DFT results

When monoclinic ordered Ag4Al1.5Ga1.5 (Pm) is calculated with BEEF-vdW (remark: doubtful: it includes the strain energy of another functional's geometry), the mixing energy relative to Ag4Al3 and Ag4Ga3 in the R3m structure is 8.167 meV atom⁻¹.